| compound | symmetry | system | theory | surface energy [J/m²] |
|---|---|---|---|---|
| AlAu | Pnma, No. 62 | (100)-oriented surface, 9.3 Å thick layer | SevenNet-0 (machine-learned potential) | 0.82 |